Calculated properties

## GeSiC₂ [R3m], external pressure of 5 GPa
GFN1-xTB (tight binding) results
calculated smallest direct gap: 1.928 eV

## RhSbSe [P2₁3]
hybrid DFT (HSE06) results
calculated smallest direct gap: 1.547 eV

## Sr₂HfTe₄ [Pbam]
DFT-PBEsol results
calculated smallest direct gap: 0.229 eV

## half-Heusler TiPtGe [F-43m], external pressure of 5 GPa
HSE12s results
calculated smallest direct gap: 2.656 eV

## 2H-SiC [P6₃mc]
DFT (LDA) results
calculated smallest direct gap: 3.887 eV
experiment: SiC (3C, F-43m): smallest direct gap = 6.0 eV (298 K)

## Ti3Sn2S5Se5 [P3m1], on the lattice of Hf3Sn2S5Se5
HSE06+D3(BJ) results
calculated smallest direct gap: 0.615 eV

## SnGe₂Si₂ [R3m]
HISS results
calculated smallest direct gap: 0.865 eV

## Ti₃SeS₅ [R3], same cell size and shape as Zr₃SeS₅
DFT (r2SCAN) results
calculated smallest direct gap: 0.446 eV

## Ti₂Si₅C₇ [R3m]
hybrid DFT (HSE06) results
calculated smallest direct gap: 1.926 eV

## Ti₂N₂O [I4/mmm]
HSE12s results
calculated smallest direct gap: 2.328 eV

## Sr3Ti2ZrO9 [P-3m1], -1.2% biaxial strain in the (0001) plane
GW (G0W0 from HSE06) results
calculated smallest direct gap: 4.505 eV

## MgSiF6 [R-3]
HLE16 results
calculated smallest direct gap: 9.927 eV

## FeSeS [Pmn2₁], shear strain of +2.25% between the [010] and [001] directions
WC results
calculated smallest direct gap: 0.953 eV

## cubic NO2 [Im-3]
r2SCAN+D3(BJ)-ATM results
calculated smallest direct gap: 3.169 eV

## MgCN₂ [R-3m]
RS-DDH+SOC results
calculated smallest direct gap: 7.051 eV

## B₄P₃Sb [Amm2], under uniaxial strain of +1.5% in the [100] direction
WC results
calculated smallest direct gap: 0.597 eV